First-principles data

r²SCAN predicts that diffusion of the interstitial C along the Σ5 (210)[001] symmetric tilt grain boundary in CsCl-type NiAl (remark: not checked against measurements) has a segregation energy from the same defect in bulk NiAl (negative if bound) of -1.97 eV.